Simulation summary

[r2SCAN+rVV10] pristine Ta(110), surface Ta atom (bonded to H and 10 Ta, and to O of the adsorbate; 0.1 Å above the adsorbate-free surface's top heavy atom) beside reacted iPrOH (split into C3H7O (on Ta) and H (on Ta)), coverage 0.81 × 10¹⁴ cm⁻² (remark: other products may be lower): bond length Ta-H = 2.00 Å, shortest bond length Ta-Ta = 2.80 Å, longest bond length Ta-Ta = 3.30 Å, bond length Ta-O (to the adsorbate) = 2.20 Å